HSE run on Ba2Au5Ga, film with its surfaces parallel to the (100) planes, about 10 Å thick (on the ordered crystal's own axes), with Cu for the outermost Au (remark: doubtful: this k-mesh is coarse for a metal) finished: electron work function = 3.38 eV
r²SCAN run on tetragonal Fe5Ir4(110) surface (#139), 11.0 Å film finished: electron work function = 4.84 eV
HISS run on diniobium carbide, film with its surfaces parallel to the (010) planes, about 8 Å thick, with Zr for the outermost Nb finished: electron work function = 2.84 eV
r²SCAN run on Fe4Pd3Ni (C2/m), (010) surface, 5.4 Å film finished: electron work function = 4.21 eV
HSEsol run on Sc2CoGa, film with its surfaces parallel to the (110) planes, about 9 Å thick, with Al for the outermost Ga finished: electron work function = 3.81 eV
GGA-PBEsol run on IrRhZn4Si2, film with its surfaces parallel to the (11-20) planes, about 8 Å thick finished: electron work function = 4.88 eV
GGA-PBEsol run on orthorhombic Ti3Ru(010) surface (#71), 6.7 Å film finished: electron work function = 4.51 eV
HSE run on tetragonal RuCoNiAl(100) surface (#119), 3.6 Å film (remark: doubtful) finished: electron work function = 4.38 eV
GGA-PBEsol run on trigonal TiMn2O6(10-10) surface (#162), 8.3 Å film (remark: not the ground state) finished: electron work function = 5.43 eV
r2SCAN+rVV10 run on cubic MgTiAuAg(110) surface (#216), 11.4 Å film finished: electron work function = 4.17 eV
GGA-PBEsol run on LaPdGe2, (001) film, about 9 Å thick finished: electron work function = 3.88 eV
optB88-vdW run on Ta2NbAl2, (100) film, about 14 Å thick (on the ordered crystal's own axes) finished: electron work function = 4.14 eV